At the r2SCAN+rVV10 level, C4H6ClCuN10 [P2/c] (remark: has imaginary modes; without LO-TO splitting) shows a highest optical phonon frequency at Γ of 3172 cm⁻¹.
According to r2SCAN+rVV10, Ca3SeTe2 [Immm] has a Ca-projected ⟨ωph⟩ of 164 cm⁻¹, a Te-projected ⟨ωph⟩ of 98 cm⁻¹ and a Se-projected ⟨ωph⟩ of 116 cm⁻¹.
According to r2SCAN + spin-orbit coupling, lisiguangite (BiCuPtS3) (remark: The undoped crystal's own electrons and holes change the coefficient by 10 μV/K or more up to 10¹⁹ per cm³ at 600 K and up to 10²⁰ at 900 K, and the second set's often at heavier doping and lower temperature too. Those values, of which some even have their sign reversed, hang on the gap, and on giving electrons and holes the same relaxation time. r2SCAN usually makes a gap too narrow. HSE06 gives these bands a gap of 0.96 eV) has a Seebeck coefficient S (undoped, DOS scattering, 300 K) of -480 μV/K, a Seebeck coefficient S (undoped, DOS scattering, 600 K) of -296 μV/K and a Seebeck coefficient S (undoped, DOS scattering, 900 K) of -193 μV/K.
At the DFT-r2SCAN level, O6Si2Ti [C2/c] shows a Ti-projected ⟨ωph⟩ of 338 cm⁻¹, a Si-projected ⟨ωph⟩ of 588 cm⁻¹ and an O-projected ⟨ωph⟩ of 521 cm⁻¹.
According to DFT-r2SCAN, (NH4)2NaInF6 [Fm-3m] (remark: has imaginary modes) has a most negative vibrational frequency of the lattice of -279 cm⁻¹, an upper limit of the phonon spectrum of 3500 cm⁻¹ and a highest zone-center longitudinal optical phonon frequency of 3498 cm⁻¹.
At the HSE06 + spin-orbit coupling level, positive charge carriers (holes) in Al2Cs2O9P2 [P-1] (remark: The holes are so heavy that they may hop rather than move in bands, which the calculation assumes) shows a thermoelectric power (TEP) at 600 K with doping of 1e+18 per cubic centimetre of 814 μV/K, a thermoelectric power (TEP) at 600 K with doping of 1e+19 per cubic centimetre of 615 μV/K, a thermoelectric power (TEP) at 600 K with doping of 1e+20 per cubic centimetre of 417 μV/K and a thermoelectric power (TEP) at 600 K with doping of 1e+21 per cubic centimetre of 219 μV/K.
According to DFT-r2SCAN, AlGa2N3 [Imm2] (calculated at 600 K) has a lattice heat conductivity of 50 W m⁻¹ K⁻¹, an isotopically pure lattice thermal conductivity of 52 W m⁻¹ K⁻¹, a lattice thermal conductivity κL for 100 nm grains of 23 W m⁻¹ K⁻¹, a lattice component of thermal diffusivity of 15 mm²/s, a CV per unit volume of 3.34 MJ/(m³ K) and a heat-capacity-weighted anharmonic linewidth-to-frequency ratio in percent of 0.80.
At the DFT-r2SCAN level, ClDyO4W [C2/m] (calculated at 300 K) shows a phonon frequency at 50% of cumulative κ_lat (grain size 100 nm) of 48 cm⁻¹ and a phonon frequency at 90% of cumulative κ_lat (grain size 100 nm) of 240 cm⁻¹.